monoclinic HfO2 in P21/c, S on O's site next to S on O's site, charge +2, on the O site with 3 Hf at 2.04 to 2.14 Å | r2SCAN meta-GGA (remark: such values missed their lab check) | initial-state O 1s binding-energy shift from the perfect crystal (one atom 2.4 Å from the defect's centre): 0.32 eV | initial-state O 1s binding-energy shift from the perfect crystal (one atom 2.6 Å from the defect's centre): 0.35 eV | initial-state O 1s binding-energy shift from the perfect crystal (one atom 3.1 Å from the defect's centre): 0.61 eV | initial-state O 1s binding-energy shift from the perfect crystal (one atom 3.2 Å from the defect's centre, the lower in value of 2 sorts there): 0.36 eV | initial-state O 1s binding-energy shift from the perfect crystal (one atom 3.2 Å from the defect's centre, the higher in value of 2 sorts there): 0.56 eV | initial-state O 1s binding-energy shift from the perfect crystal (one atom 3.5 Å from the defect's centre): 0.74 eV